[transition-state theory on optB88-vdW//r2SCAN+rVV10 (no better than guessing on published processes)] clean (110) surface of molybdenum in comparison with amorphous SiO2 bearing 4.1 OH per square nanometer, initial uptake of Mo(CO)6 after the inhibitor CF3COOH (100 Pa; a full layer wherever it stays), precursor at 10 Pa (remark: r2SCAN+rVV10 missed its lab check on sticking probabilities; first steps on ideal surfaces, not a film's selectivity; one patch of a glass that a learned potential made; the limits are for a further step that takes 1 s or no time; the slab has a lower form; this approach missed its lab check on selectivity; uptake on Mo(110) is rough): lower limit of log10 of the uptake rate on Mo(110) over that on SiO2 (150 °C) = -11.1, upper limit of log10 of the uptake rate on Mo(110) over that on SiO2 (150 °C) = -6.3